r2SCAN gives Al2SeSH2 in P1 (remark: doubtful: it includes the strain energy of another functional's geometry) a formation energy referenced to the P1 phases of AlSeH and AlSH of 3.601 meV atom⁻¹.